First-principles data

Calculations on a single platinum adatom at an A-type step, with its square microfacet, on Cu(111) with transition-state theory on RPBE with r²SCAN+rVV10's prefactor (remark: the same calculation in r2SCAN+rVV10 missed its lab check on barriers; the adatom is metastable, as it's lower once it enters or rearranges the surface; the prefactor is assumed, and may be tenfold off) yield a push-out rate per path for descending the step at 25 °C of 8.1e+09 s⁻¹ and a push-out rate per path for descending the step at 100 °C of 2.3e+10 s⁻¹.
Calculations on a single nickel adatom at an A-type step, with its square microfacet, on Ag(111) with transition-state theory on r²SCAN+rVV10 (remark: this method missed its lab check on barriers; functionals disagree on its spin; the prefactor is assumed, and may be tenfold off) yield a push-out rate per path for descending the step at 25 °C of 7e+08 s⁻¹, a push-out rate per path for descending the step at 100 °C of 3.5e+09 s⁻¹, a push-out rate per path for descending the step at 250 °C of 2.2e+10 s⁻¹ and a push-out rate per path for descending the step at 400 °C of 6e+10 s⁻¹.